According to DFT (LDA), Ga₂In₂As₃Sb (No. 156) has a mean atomic volume of 26.6 Å³ per atom. At the DD-r2SCANH level, C₄H₄FN₃O (No. 14) shows a theoretical minimum direct energy gap of 6.419 eV. According to DFT-HSE06, ScInO₃ (No. 10) has an electron effective mass of 0.55 m0. At the DFT-PBEsol level, Sr₂Mg₂ZnAu₃Ga₄ (No. 8) shows a mean atomic volume of 20.8 Å³ per atom. According to DFT-r2SCAN, Mn2B (Fddd) has a longest center-to-vertex distance in the Mn coordination polyhedron of 2.666 Å. At the SG4 level, Rb₂BaSiSe₄ (No. 121) shows a theoretical minimum direct energy gap of 2.410 eV. According to DFT-HSE06, Ba5Mg (P-62m) has a DOS within ~0.2 eV of E_F of 1.058 states/eV per atom, a G_VRH of 2.54 GPa, a polycrystalline Young's modulus (Hill) of 6.92 GPa, a structural energy difference relative to the C2/m form of 63.30 meV per atom and a Poisson's ratio ν_H in the Hill approximation of 0.363. According to TM, FeCoSi (No. 194) (remark: doubtful: it includes the strain energy of another functional's geometry) has a formation energy from the elements of -0.44 eV atom⁻¹. At the DFT-r2SCAN level, ZrCoNiZn (No. 22) shows a theoretical band-gap energy of 0.00 eV. At the GW (G₀W₀@PBEsol) level, Ir₄P₄Se₃S (No. 146) shows a theoretical minimum direct energy gap of 2.656 eV. At the r2SCAN0 level, In2Al4As5Sb (P3m1) (+1% biaxial strain in the (0001) plane, other dimensions held) shows a theoretical band-gap energy of 2.02 eV. According to DFT-HSE06, ScTlF₆ (No. 148) (on the lattice of InTlF6) has a theoretical band-gap energy of 6.06 eV. According to DFT-PBEsol, Hf₂Mn₃Ir (No. 166) (spins up-up-down) has a mean atomic volume of 14.4 Å³ per atom. At the DFT-r2SCAN level, Cs₂LiVI₆ (No. 164) (+2% uniaxial strain along [0001]) shows an a-axis length of 8.174 Å, a lattice parameter c of 7.064 Å, a theoretical density of 4.408 g/cc, an avg. NN distance r_NN of 3.073 Å, a smallest first-neighbour distance of cesium of 4.088 Å and a longest center-to-vertex distance in the Cs coordination polyhedron of 4.500 Å. At the HSE12s level, NbW₂Al (No. 141) (remark: doubtful: it includes the strain energy of another functional's geometry) shows an E − E(I4/mmm ordering) of -21.49 meV per atom. According to HSE06+D3(BJ), Bi₄Ga₄Se₈TeS₃ (No. 6) has a theoretical band-gap energy of 0.17 eV.